Relaxed structures from a DFT study of the ligand transfer F* + TiCl4 → Cl* + TiFCl3, which hands Cl to a top In atom (originally bonded to 3 O and 3 F) on fluorinated bixbyite In2O3(111), with 3.4 F per nm²

They can include metastable forms and reference structures, such as a clean host or a free molecule. Learned potentials proposed many of the starting structures, and made any amorphous part.

A slab (Cl4F12In48O66Ti), relaxed in r2SCAN+rVV10 with the first 43 atoms held:
131
Lattice="14.3236 0 0 -7.1618 12.4046 0 0 0 25" pbc="T T F"
F 4.151 0.143 6.001
F 12.12 3.526 6
F 5.206 8.733 6
F -0.077 6.39 6.285
F 1.662 9.144 6.285
F -1.592 9.274 6.285
O 3.451 6.006 6.653
O -3.689 6.41 6.653
O 0.23 12.391 6.653
O 8.844 3.03 6.839
O 5.36 3.228 6.839
O 7.274 6.145 6.839
O 10.521 0.148 6.889
O 2.026 3.216 6.889
O 8.93 9.039 6.889
In -1.907 5.341 7.19
In 3.485 8.084 7.189
In -1.586 11.382 7.19
In 3.672 1.929 7.34
In 7.034 1.99 7.258
In 10.812 2.217 7.339
In 9.079 5.097 7.258
In 5.366 5.315 7.258
In 6.993 8.256 7.339
In -0.003 8.269 7.433
In 1.715 5.209 7.535
In -3.512 8.311 7.536
In 1.789 11.287 7.535
In 0.351 2.24 7.654
In -5.401 10.977 7.654
In 5.042 11.591 7.654
O 1.878 0.639 7.798
O 12.827 1.309 7.797
O 6.772 10.455 7.797
O -0.246 4.362 8.107
O 3.502 10.012 8.106
O -3.265 10.432 8.107
O 5.278 0.785 8.201
O 11.001 4.179 8.202
O 5.2 7.438 8.201
O -1.668 7.31 8.318
O 1.661 7.307 8.317
O -0.001 10.191 8.318
O 7.314 2.272 9.321
O 5.479 4.966 9.338
O 8.744 5.253 9.35
O 10.543 1.837 9.515
O 3.485 2.363 9.526
O 7.461 8.217 9.561
O 1.915 4.896 9.722
O -3.919 8.283 9.712
O 1.963 11.627 9.698
O 0.299 2.03 9.82
O -5.556 11.126 9.828
O 5.256 11.643 9.823
In 2.063 0.87 10.13
In 12.539 1.346 10.112
In 6.879 10.19 10.145
In 5.417 1.305 10.205
In 10.495 4.041 10.199
In 5.58 7.075 10.212
In -0.005 4.153 10.335
In -3.567 10.318 10.343
In 3.562 10.328 10.308
In 8.745 1.188 10.432
In 7.185 4.155 10.378
In -2.069 7.352 10.394
In 3.833 4.235 10.457
In 1.772 6.924 10.502
In 0.252 10.458 10.491
In 8.903 7.014 10.565
O 1.893 9.016 10.786
O -1.923 3.375 10.885
O -0.348 6.273 10.916
O 5.182 9.048 10.926
O -1.613 9.388 10.936
O -3.266 12.373 10.894
O 6.869 0.038 11.068
O 10.84 5.956 11.133
O 3.78 6.425 11.115
O 5.619 3.061 11.377
O 8.905 3.326 11.374
O 7.049 6.082 11.413
O 12.63 0.92 12.246
O 1.651 0.989 12.255
O 7.168 10.48 12.288
O 9.108 0.832 12.434
O 3.347 4.083 12.449
O 0.289 3.905 12.506
O -3.895 10.224 12.503
O 3.605 10.653 12.504
O 9.159 7.48 12.667
O 0.379 10.245 12.747
O 1.515 6.97 12.785
In 2.081 9.09 12.997
In 14.306 0.014 13.124
In -1.69 2.958 13.052
In 5.338 9.408 13.093
In -1.751 9.731 13.132
In -3.698 12.374 13.074
In -0.262 5.951 13.161
In 7.316 0.016 13.29
In 3.507 6.057 13.318
In 10.584 6.055 13.312
In 10.813 0.153 13.439
In 1.913 2.922 13.426
In 8.936 2.877 13.45
In 5.231 3.159 13.459
O -2.04 4.926 13.514
In 7.243 6.279 13.514
In 8.708 9.377 13.46
O -1.798 11.742 13.64
O -1.955 7.682 13.671
O 3.78 8.138 13.75
O 7.028 2.095 13.864
O 8.847 4.949 13.854
O 5.446 5.234 13.884
O 3.648 1.855 14.005
O 10.881 2.209 13.989
O 6.906 8.313 13.97
F -0.005 1.882 14.286
F -5.594 11.546 14.286
F 5.488 11.491 14.29
F 2.204 4.752 14.611
F 1.93 11.9 14.611
F -3.407 6.4 15.46
Cl -4.058 9.25 15.506
Cl -0.677 9.57 15.645
Cl -0.214 6.223 15.733
Ti -2.063 7.685 15.67
Cl -2.231 7.693 17.879

A slab (Cl4F12In48O66Ti), relaxed in r2SCAN+rVV10 with the first 43 atoms held:
131
Lattice="14.3236 0 0 -7.1618 12.4046 0 0 0 25" pbc="T T F"
F 4.151 0.143 6.001
F 12.12 3.526 6
F 5.206 8.733 6
F -0.077 6.39 6.285
F 1.662 9.144 6.285
F -1.592 9.274 6.285
O 3.451 6.006 6.653
O -3.689 6.41 6.653
O 0.23 12.391 6.653
O 8.844 3.03 6.839
O 5.36 3.228 6.839
O 7.274 6.145 6.839
O 10.521 0.148 6.889
O 2.026 3.216 6.889
O 8.93 9.039 6.889
In -1.907 5.341 7.19
In 3.485 8.084 7.189
In -1.586 11.382 7.19
In 3.672 1.929 7.34
In 7.034 1.99 7.258
In 10.812 2.217 7.339
In 9.079 5.097 7.258
In 5.366 5.315 7.258
In 6.993 8.256 7.339
In -0.003 8.269 7.433
In 1.715 5.209 7.535
In -3.512 8.311 7.536
In 1.789 11.287 7.535
In 0.351 2.24 7.654
In -5.401 10.977 7.654
In 5.042 11.591 7.654
O 1.878 0.639 7.798
O 12.827 1.309 7.797
O 6.772 10.455 7.797
O -0.246 4.362 8.107
O 3.502 10.012 8.106
O -3.265 10.432 8.107
O 5.278 0.785 8.201
O 11.001 4.179 8.202
O 5.2 7.438 8.201
O -1.668 7.31 8.318
O 1.661 7.307 8.317
O -0.001 10.191 8.318
O 7.314 2.272 9.321
O 5.479 4.966 9.338
O 8.744 5.253 9.35
O 10.543 1.837 9.515
O 3.485 2.363 9.526
O 7.461 8.217 9.561
O 1.915 4.896 9.722
O -3.919 8.283 9.712
O 1.963 11.627 9.698
O 0.299 2.03 9.82
O -5.556 11.126 9.828
O 5.256 11.643 9.823
In 2.063 0.87 10.13
In 12.539 1.346 10.112
In 6.879 10.19 10.145
In 5.417 1.304 10.205
In 10.495 4.041 10.199
In 5.581 7.075 10.212
In -0.005 4.153 10.335
In -3.567 10.318 10.343
In 3.562 10.328 10.308
In 8.746 1.188 10.432
In 7.185 4.155 10.378
In -2.069 7.351 10.394
In 3.833 4.235 10.457
In 1.772 6.925 10.502
In 0.252 10.458 10.491
In 8.903 7.014 10.565
O 1.893 9.016 10.786
O -1.923 3.376 10.885
O -0.348 6.273 10.916
O 5.182 9.048 10.926
O -1.613 9.387 10.936
O -3.266 12.373 10.894
O 6.869 0.038 11.068
O 10.84 5.956 11.133
O 3.78 6.425 11.115
O 5.619 3.06 11.377
O 8.905 3.326 11.374
O 7.049 6.082 11.413
O 12.63 0.92 12.246
O 1.651 0.989 12.255
O 7.168 10.48 12.288
O 9.108 0.832 12.433
O 3.347 4.084 12.449
O 0.289 3.905 12.505
O -3.895 10.224 12.503
O 3.605 10.653 12.504
O 9.158 7.48 12.666
O 0.378 10.245 12.748
O 1.515 6.97 12.784
In 2.081 9.09 12.997
In 14.306 0.015 13.124
In -1.69 2.958 13.052
In 5.338 9.408 13.093
In -1.752 9.732 13.132
In -3.698 12.374 13.074
In -0.26 5.949 13.161
In 7.317 0.016 13.29
In 3.507 6.057 13.317
In 10.585 6.056 13.312
In 10.813 0.153 13.439
In 1.914 2.922 13.426
In 8.936 2.878 13.45
In 5.231 3.159 13.459
O -2.039 4.926 13.514
In 7.243 6.279 13.514
In 8.708 9.377 13.461
O -1.798 11.743 13.64
O -1.958 7.683 13.673
O 3.78 8.138 13.749
O 7.028 2.095 13.864
O 8.848 4.949 13.854
O 5.446 5.234 13.884
O 3.648 1.855 14.005
O 10.881 2.21 13.989
O 6.906 8.313 13.97
F -0.006 1.882 14.286
F -5.593 11.547 14.285
F 5.488 11.491 14.29
F 2.202 4.753 14.61
F 1.93 11.9 14.611
F -3.407 6.398 15.461
Cl -4.063 9.248 15.508
Cl -0.682 9.572 15.646
Cl -0.214 6.227 15.733
Ti -2.066 7.685 15.67
Cl -2.232 7.693 17.879
